We ran r2SCAN+rVV10//rev-vdW-DF2 on Al₃Ta(110) (space group I4/mmm, #139) (outer planes as cut: Al2/AlTa/Al2/AlTa at depths of 0.0/1.4/2.7/4.1 Å, axes: 3.8 × 3.8 × 8.6 Å) (remark: not checked against measurements) and found that its work function is 3.97 eV. In the lab, Al3Ta (phase not stated) shows a work function of 3 eV (1500 K, approximate).

We ran LDA on rescaled PBEsol geometries on CoSi₂(331) (fluorite-type, no reconstruction, stepped surface with (111) terraces ending in a full Si-Co-Si layer, edge termination ranked third in stability by PBEsol at the midpoint of the chemical potential range, minimum coordination number 4 (on Co), Si-deficient by 1 atom per period with respect to the crystal and its terraces) (remark: not checked against measurements) and found that its work function is 4.86 eV.